Calculated properties

| Crystal | Symmetry | Theory | Remark | net magnetization [μ_B/atom] |
|---|---|---|---|---|
| Ti3Mo2Os3 | R3m | DFT (r2SCAN) | - | 0.0 |
| AgRuF6 | P42/mcm | r2SCAN+rVV10 | - | 0.0 |
| CuPt3O6 | No. 65 | HSE06+D3 | - | 0.1 |
| ScRu2Pd2Al3 | No. 160 | DFT (r2SCAN) | - | 0.0 |
| Co2IO6 | No. 149 | DFT (r2SCAN) | - | 0.0 |
| Ba2NdTaO6 | No. 12 | DFT (r2SCAN) | 4f moments left out | 0.0 |
| Tl4TbTe5 | P3m1 | r2SCAN+rVV10 | 4f moments left out; the magnetic order is undecided | 0.1 |
| EuSeO3 | No. 160 | DFT (r2SCAN) | - | 1.4 |
| BiGa(BO3)2 | No. 5 | hybrid DFT (HSE06) | - | 0.0 |
| Cs3HoO3 | No. 12 | DFT (r2SCAN) | 4f moments left out | 0.0 |
| FeSO4 | No. 63 | DFT (PBEsol) | - | 0.0 |
| LiTiPtIn | No. 216 | optB86b-vdW | - | 0.0 |
| CsAgCd2I6 | No. 4 | r2SCAN+rVV10 | - | 0.0 |
| KLaBiScO6 | No. 216 | DFT (r2SCAN) | - | 0.0 |
| Cd3BeS4 | No. 6 | r2SCANh | - | 0.0 |
| AgIn2AsSe2 | I-4m2 | r2SCAN+rVV10 | - | 0.0 |
| TlCd2Cl5 | P-3m1 | HSEsol | - | 0.0 |
| La2CoCrO6 | No. 14 | r2SCAN+U | - | 0.3 |
| LiYb2AlSn2 | No. 187 | DFT (r2SCAN) | - | 0.0 |
| K2U3O9 | No. 99 | r2SCAN+U | - | 0.0 |
| Pt2Al5O10H3 | No. 166 | DFT (PBE) | - | 0.0 |
| BaAg2SiTe4 | No. 121 | hybrid DFT (HSE06) | - | 0.0 |
| LiGdMgSn | No. 216 | DFT (r2SCAN) | - | 0.0 |
| ScOs2 | P63/mmc | DFT (r2SCAN) | - | 0.0 |
| Li2Ag4O3 | C2/m | DFT (PBEsol) | - | 0.0 |
| K2NaGaAs2 | Ibam | rev-vdW-DF2 | - | 0.0 |
| Na2SrSn4 | No. 63 | DFT (PBE) | - | 0.0 |
| CaEu2Cl6 | P-3 | DFT (r2SCAN) | - | 1.6 |
| Ca7As3 | P63mc | DFT (PBE) | - | 0.3 |
| Li3CuZn2In2 | I-4m2 | DFT (r2SCAN) | - | 0.0 |
| RbICl | No. 148 | DFT (PBE) | - | 0.0 |
| CaSiP2 | I-42d | r2SCANh | - | 0.0 |